Computed values

amorphous-phase InGaZnO₄, In atom (bonded to 4 O and 1 H; to 5 O without the defect; 1.97 Å from the defect) at interstitial H (charge -1; as H on metal; nearest metals Zn at 1.8 Å, In at 2.0 Å, Ga at 2.8 Å, Ga at 3.1 Å and In at 3.2 Å); r²SCAN (remark: such values missed their lab check, which had only other elements; a learned potential made the glass; usually not the lowest form at this charge); C_Q(¹¹⁵In) -199 MHz; quadrupole asymmetry parameter η 0.71
amorphous indium zinc oxide with an atomic In:Zn ratio of 1:1, In atom (bonded to 5 O and 1 H; to 5 O without the defect; 1.96 Å from the defect) at interstitial H (charge -1; as H on metal; nearest metals In at 2.0 Å, In at 2.0 Å, Zn at 2.8 Å, In at 2.9 Å and In at 3.8 Å); r²SCAN (remark: such values missed their lab check, which had only other elements; a learned potential made the glass; usually not the lowest form at this charge); C_Q(¹¹⁵In) 236 MHz; quadrupole asymmetry parameter η 0.77
amorphous In-Ga-Zn oxide (In:Ga:Zn = 2:1:2), In atom (bonded to 6 O at 2.08 to 2.50 Å), defect-free, quenched sample 3; r²SCAN (remark: such values missed their lab check, which had only other elements; a learned potential made the glass); C_Q(¹¹⁵In) 211 MHz; quadrupole asymmetry parameter η 0.72
amorphous InGaZnO_x (In/Ga/Zn molar ratio 4/1/1), In atom (bonded to 5 O and 1 H; to 6 O without the defect; 2.25 Å from the defect) at an O vacancy holding one H (charge +1; as H on metal; the missing O was bonded to 3 In and 1 Ga; nearest metals In at 2.2 Å, In at 2.2 Å, In at 2.3 Å, Ga at 2.4 Å and In at 3.1 Å); r²SCAN (remark: such values missed their lab check, which had only other elements; a learned potential made the glass; the sign means little, as η is near 1); C_Q(¹¹⁵In) 128 MHz; quadrupole asymmetry parameter η 0.98
amorphous indium gallium oxide with an atomic In:Ga ratio of 3:1, In atom (bonded to 6 O; 3.96 Å from the defect) at an O vacancy (charge +2; the missing O was bonded to 2 In and 1 Ga; nearest metals In at 2.1 Å, Ga at 2.4 Å, In at 2.8 Å, In at 3.1 Å and In at 3.5 Å); LAK on r²SCAN geometries (remark: such values missed their lab check, which had only other elements; a learned potential made the glass; includes a lasting rearrangement of the glass); C_Q(¹¹⁵In) -149 MHz
amorphous In2O3, In atom (bonded to 6 O at 2.11 to 2.33 Å), defect-free, quenched sample 2; r²SCAN (remark: such values missed their lab check, which had only other elements; a learned potential made the glass); C_Q(¹¹⁵In) -154 MHz; quadrupole asymmetry parameter η 0.19
amorphous InGaZnO_x (In/Ga/Zn molar ratio 4/2/3), In atom (bonded to 5 O; 2.57 Å from the defect) at interstitial H (charge +1; as a hydroxyl; nearest metals In at 2.6 Å, In at 2.7 Å, Zn at 2.9 Å, In at 3.2 Å and In at 3.3 Å); LAK on r²SCAN geometries (remark: such values missed their lab check, which had only other elements; a learned potential made the glass); C_Q(¹¹⁵In) 91 MHz
amorphous InGaZnO_x (In/Ga/Zn molar ratio 2/1/1), In atom (bonded to 5 O; 3.20 Å from the defect) at interstitial H (charge -1; as H on metal; nearest metals Zn at 1.6 Å, Ga at 1.8 Å, In at 3.0 Å, In at 3.2 Å and Zn at 3.3 Å); LAK on r²SCAN geometries (remark: such values missed their lab check, which had only other elements; a learned potential made the glass; usually not the lowest form at this charge); C_Q(¹¹⁵In) 156 MHz